Computed values

| crystal | system | functional | remark | harmonic frequency [cm-1] | ω$_{harm}$ (D in place of H) [cm-1] |
|---|---|---|---|---|---|
| hydroxylated α-cristobalite SiO$_{2}$(101) (single silanols, 4.9 OH/nm²) | band of the O-H stretch of hydrogen-bonded OH bonded to Si (one mode per cell) at the reacting site after the step O-HfCl3* + MeOH → O-HfCl2(OMe)* + HCl (earlier: HfCl4 binds at O-H and loses Cl as HCl), computational cell 1.6 nm² in area | r2SCAN+rVV10 | such values missed their lab check in r2SCAN+rVV10; the product may have lower forms | 3420 | 2494 |